- Mg2PdIn2 (space group I4/mmm): r2SCAN+rVV10 flat-surface solar absorptance 16 %, localized surface plasmon resonance quality factor −ε1/ε2 at 633 nm 1.87, optical reflectance for 633 nm light 85 %, visible light transmittance of a film 10 nm thick 20 %, polarised reflectance contrast ΔR at 633 nm 3 points, middle principal plasma frequency normalised by the highest 1
- CaNiIn4 (space group Cmcm): r²SCAN flat-surface solar absorptance 32 %, localized surface plasmon resonance quality factor −ε1/ε2 at 633 nm 0.48, optical reflectance for 633 nm light 66 %, visible light transmittance of a film 10 nm thick 20 %, polarised reflectance contrast ΔR at 633 nm 4 points, mean imaginary relative permittivity ε″ due to interband transitions in the 800–2500 nm range 42.4
- Y4CdTe3 (space group Pm-3m): r2SCAN+rVV10 flat-surface solar absorptance 53 %, localized surface plasmon resonance quality factor −ε1/ε2 at 633 nm 0.02, optical reflectance for 633 nm light 33 %, visible light transmittance of a film 10 nm thick 58 %, polarised reflectance contrast ΔR at 633 nm 0 points
- NbSiTe (space group P4/nmm): r²SCAN flat-surface solar absorptance 57 %, localized surface plasmon resonance quality factor −ε1/ε2 at 633 nm 0.00, optical reflectance for 633 nm light 39 %, visible light transmittance of a film 10 nm thick 31 %
- ZrCl (space group P-3m1): r2SCAN+rVV10 flat-surface solar absorptance 59 %, localized surface plasmon resonance quality factor −ε1/ε2 at 1550 nm 0.00, optical reflectance for 1550 nm light 35 %, polarised reflectance contrast ΔR at 1550 nm 10 points
- CsCl-type ZnTe: r2SCAN+rVV10 flat-surface solar absorptance 25 %, localized surface plasmon resonance quality factor −ε1/ε2 at 633 nm 0.23, optical reflectance for 633 nm light 57 %, visible light transmittance of a film 10 nm thick 24 %, polarised reflectance contrast ΔR at 633 nm 0 points
- YPd2Sb (space group Fm-3m): r²SCAN flat-surface solar absorptance 49 %, localized surface plasmon resonance quality factor −ε1/ε2 at 633 nm 0.19, optical reflectance for 633 nm light 62 %, visible light transmittance of a film 10 nm thick 32 %, polarised reflectance contrast ΔR at 633 nm 0 points, middle principal plasma frequency normalised by the highest 1
- LiTiNi2 (space group Fm-3m): r²SCAN flat-surface solar absorptance 40 %, localized surface plasmon resonance quality factor −ε1/ε2 at 350 nm 0.27, optical reflectance for 350 nm light 60 %, visible light transmittance of a film 10 nm thick 23 %, polarised reflectance contrast ΔR at 350 nm 0 points, middle principal plasma frequency normalised by the highest 1
- Na3Au (space group P63/mcm): r²SCAN flat-surface solar absorptance 21 %, localized surface plasmon resonance quality factor −ε1/ε2 at 555 nm 2.58, optical reflectance for 555 nm light 79 %, visible light transmittance of a film 10 nm thick 66 %, polarised reflectance contrast ΔR at 555 nm 24 points
- ScAu2Al (space group Fm-3m): r²SCAN flat-surface solar absorptance 36 %, localized surface plasmon resonance quality factor −ε1/ε2 at 633 nm 0.79, optical reflectance for 633 nm light 66 %, visible light transmittance of a film 10 nm thick 37 %, polarised reflectance contrast ΔR at 633 nm 0 points, middle principal plasma frequency normalised by the highest 1
- Li5Sn (space group P6/mmm): r²SCAN flat-surface solar absorptance 50 %, localized surface plasmon resonance quality factor −ε1/ε2 at 555 nm 0.00, optical reflectance for 555 nm light 27 %, visible light transmittance of a film 10 nm thick 46 %, polarised reflectance contrast ΔR at 555 nm 37 points, middle principal plasma frequency normalised by the highest 0.97
- YAu2Zn (space group Fm-3m): r²SCAN flat-surface solar absorptance 24 %, localized surface plasmon resonance quality factor −ε1/ε2 at 633 nm 1.73, optical reflectance for 633 nm light 78 %, visible light transmittance of a film 10 nm thick 44 %
- Mg5InGa (space group Ima2): r²SCAN flat-surface solar absorptance 27 %, localized surface plasmon resonance quality factor −ε1/ε2 at 250 nm 3.36, optical reflectance for 250 nm light 82 %, visible light transmittance of a film 10 nm thick 12 %, polarised reflectance contrast ΔR at 250 nm 1 points, middle principal plasma frequency normalised by the highest 0.95
- MgCu2Si (space group P63/mmc): r²SCAN flat-surface solar absorptance 36 %, localized surface plasmon resonance quality factor −ε1/ε2 at 250 nm 0.90, optical reflectance for 250 nm light 59 %, visible light transmittance of a film 10 nm thick 27 %, polarised reflectance contrast ΔR at 250 nm 17 points, middle principal plasma frequency normalised by the highest 1
- SrTlPb (space group P63/mmc): r²SCAN flat-surface solar absorptance 32 %, localized surface plasmon resonance quality factor −ε1/ε2 at 300 nm 0.82, optical reflectance for 300 nm light 49 %, visible light transmittance of a film 10 nm thick 22 %, polarised reflectance contrast ΔR at 300 nm 43 points, middle principal plasma frequency normalised by the highest 1
- Ti2AlN (space group P63/mmc): r²SCAN flat-surface solar absorptance 47 %, localized surface plasmon resonance quality factor −ε1/ε2 at 633 nm 0.00, optical reflectance for 633 nm light 43 %, visible light transmittance of a film 10 nm thick 25 %, polarised reflectance contrast ΔR at 633 nm 7 points, middle principal plasma frequency normalised by the highest 1